Computed values

At the PBEsol level, FeCo3 in P-3m1 shows a magnetic moment per atom of 1.06 μB/atom. According to r2SCAN+D3(BJ)-ATM, Ba2LaRuS6 in Fm-3m (remark: not the ground state) has a magnetic moment per atom of 0.30 μB/atom.